First-principles data

InBaKP2 in P-4m2 was studied in PET-OMAD-S (machine-learned potential) (remark: without LO-TO splitting), where its highest-frequency Γ mode without LO–TO splitting equals 275 cm⁻¹.